crystal; symmetry; method; total magnetic moment per atom [μ_B/atom]
In2 O4 Th1; P4/mmm, tetragonal; r2SCAN; 0.0
B4 C4 La1 Th1; P4/m, tetragonal; r2SCAN; 0.0
Fe1 Rb1 Se2; C2/c, monoclinic; r2SCAN+rVV10; 0.0
Cs2 Hg1 S2; I4/mmm, tetragonal; r2SCAN+rVV10; 0.0
H3 Pt3 Y1; P6_3/mmc, hexagonal; r2SCAN; 0.0
Al1 Mo2 Na1 O8; P-3m1, trigonal; r2SCAN; 0.0
K4SrU3O12; Im-3m; r2SCAN+rVV10; 0.0
N2 Pt1 Zr2; I4/mmm, tetragonal; r2SCAN; 0.0
H2 Li1 Pt1; R-3m, rhombohedral; r2SCAN; 0.0
Cu1 Na1 Te2 Zn1; P3m1, trigonal; r2SCAN+rVV10; 0.0
Na1 Sn1; P4/mmm, tetragonal; PBEsol; 0.0
Cl2 Li1 Y1; P6_3/mmc, hexagonal; r2SCAN+rVV10; 0.0
Cl4 F2 Pt1 Rb2; I4/mmm, tetragonal; r2SCAN+rVV10; 0.0
CaAu2; Fd-3m; r2SCAN; 0.0
Be1 F3 Na1; I-4, tetragonal; r2SCAN+rVV10; 0.0
Na1 O2 Rh1; P6_3/mmc, hexagonal; r2SCAN; 0.0
Ba3LuSb2O9; C2/m; r2SCAN; 0.0
Ga1 Pt1 Sr2; R3m, rhombohedral; r2SCAN; 0.0
B1 Se2 Ta2; P-3m1, trigonal; r2SCAN+D4; 0.0
Cr2 K2 O7; C2/m, monoclinic; r2SCAN; 0.0
Ca1 H1 I1 O4; P1, triclinic; r2SCAN; 0.0
B2 C1 Ru2 U1; I4/mmm, tetragonal; r2SCAN; 0.2
B1 Hg1 Li1 S3; Cc, monoclinic; r2SCAN+rVV10; 0.0
KBr3; C2/c; r2SCAN+rVV10; 0.0